Simulation summary

compound & space group & functional & stiffness matrix element C44 [GPa] & Hill-averaged Poisson ratio & longitudinal sound velocity v$_l$ (polycrystalline) [km s⁻¹] & transverse elastic wave velocity in the polycrystal [km s⁻¹] & elastic Debye temperature θ$_D$ [K] \\
\hline
Li2GaAlO4 & I-4 & MACE-MPA-0 (machine-learned potential) & 85.65 & 0.256 & 6.877 & 3.941 & 588.0 \\
Mg$_2$ZnBi$_2$ & P3m1, No. 156 & PET-MAD-S 1.6 (machine-learned potential) & 14.74 & 0.313 & 3.261 & 1.703 & 190.2 \\